{"compound": "a-InGaZnO4 at a low density of 5.53 g/cm³", "system": "Zn atom (with a share of the trapped electrons; neighbours O at 1.94, 1.99 and 1.99 Å; nearest metal Ga at 2.55 Å; 1.75 Å from the defect) at an O vacancy (charge 0; the missing O was bonded to 1 In, 1 Ga and 2 Zn; nearest metals Ga at 1.6 Å, Zn at 1.8 Å, In at 2.2 Å, Zn at 2.6 Å and Ga at 3.5 Å)", "method": "DFT-r2SCAN", "remark": "such values missed their lab check; a learned potential made the glass", "nuclear quadrupole coupling constant C_Q of ⁶⁷Zn [MHz]": 7.3, "η (EFG)": 0.76}
{"compound": "amorphous mixed oxide of indium, gallium and zinc in the atomic proportions 1:3:2", "system": "Zn atom (bonded to 4 O at 1.92 to 2.00 Å), non-defective cell, melt-quench realization 3", "method": "HSE06 on r2SCAN geometries", "remark": "such values missed their lab check; a learned potential made the glass", "nuclear quadrupole coupling constant C_Q of ⁶⁷Zn [MHz]": 19.7}